First-principles data

When RbMgPuBr₆ [P3̄1c] is calculated with r2SCAN+rVV10, the saturation magnetisation μ_0M_s is 0.18 T.
We ran r²SCAN on FeNi₂Au [I4/mmm] and found that its saturation magnetisation μ_0M_s is 1.02 T and its spin polarization at the Fermi level is -45 %.
When MnV₃(PO₄)₄ [Pm] is calculated with r2SCAN+U, the saturation magnetisation μ_0M_s is 0.42 T.
We ran r2SCAN+U on Ca3LaMn2Ir2O12 [P1] and found that its saturation magnetisation μ_0M_s is 0.25 T and its spin polarization at the Fermi level is 100 %.
We ran r²SCAN on Pt₂NiAl [P4/mmm] and found that its saturation magnetisation μ_0M_s is 0.18 T and its spin polarization at the Fermi level is -52 %.
When YbF₂ [P4₂/mnm] is calculated with r²SCAN, the saturation magnetisation μ_0M_s is 0.017 T and the spin polarization at the Fermi level is -91 %.
When PuO2(SO4) [P21/c] is calculated with r2SCAN+U, the saturation magnetisation μ_0M_s is 0.18 T.
We ran r²SCAN on SrYMgIn [P4mm] and found that its saturation magnetisation μ_0M_s is 0.013 T and its spin polarization at the Fermi level is -7 %.
We ran r²SCAN on Ti₂FeRu₃Rh₂B₂ [P2/m] and found that its saturation magnetisation μ_0M_s is 0.031 T and its spin polarization at the Fermi level is 6 %. In experiments on Ti2FeRu3Rh2B2 (P4/mbm), the saturation moment per atom is 0.17 μB (5 K, at 7 T).
We ran r2SCAN+U on Sr₂La₃CuFe₄O₁₅ [R3̄m] and found that its saturation magnetisation μ_0M_s is 0.64 T and its spin polarization at the Fermi level is 100 %.
When Sc₆InAl [P4/mmm] is calculated with r²SCAN, the saturation magnetisation μ_0M_s is 0.24 T and the spin polarization at the Fermi level is 65 %.
We ran r2SCAN+rVV10 on RbAgAuBr₆ [P1] and found that its saturation magnetisation μ_0M_s is 0.039 T.
When NiTi₃Te₆ [R3̄] is calculated with r²SCAN, the saturation magnetisation μ_0M_s is 0.007 T and the spin polarization at the Fermi level is 52 %.
When Sr₄YTi₃O₁₂ [Im3̄m] is calculated with r²SCAN, the saturation magnetisation μ_0M_s is 0.045 T and the spin polarization at the Fermi level is -81 %.
When Sr₂ZnNbO₆ [P2₁/c] is calculated with r²SCAN, the saturation magnetisation μ_0M_s is 0.093 T and the spin polarization at the Fermi level is -92 %.
When VMn₂Co [P4/mmm] is calculated with r²SCAN, the saturation magnetisation μ_0M_s is 1.15 T and the spin polarization at the Fermi level is -40 %.
When Rb₂TlCu₂Cl₆ [P1̄] is calculated with r2SCAN+rVV10, the saturation magnetisation μ_0M_s is 0.037 T and the spin polarization at the Fermi level is -100 %.
When Fr₂RbPuCl₆ [Fm3̄m] is calculated with r2SCAN+rVV10, the saturation magnetisation μ_0M_s is 0.15 T.
When Am₂(CN₂)₃ [C2/m] is calculated with r²SCAN, the saturation magnetisation μ_0M_s is 0.92 T and the spin polarization at the Fermi level is 100 %.
When Sc₅Rh₂ [Ibam] is calculated with r²SCAN, the saturation magnetisation μ_0M_s is 0.044 T and the spin polarization at the Fermi level is 14 %.
We ran r²SCAN on CsRbNbF₆ [P3̄1c] and found that its saturation magnetisation μ_0M_s is 0.061 T.
We ran r²SCAN on Sc3TaFe8 [P3m1] and found that its saturation magnetisation μ_0M_s is 0.97 T and its spin polarization at the Fermi level is 23 %.
When ZrV₃Rh₆ [P2₁/m] is calculated with r²SCAN, the saturation magnetisation μ_0M_s is 0.18 T and the spin polarization at the Fermi level is 32 %.
We ran r2SCAN+rVV10 on Rb₃NaPd₂As₂ [Pm] and found that its saturation magnetisation μ_0M_s is 0.022 T and its spin polarization at the Fermi level is -6 %.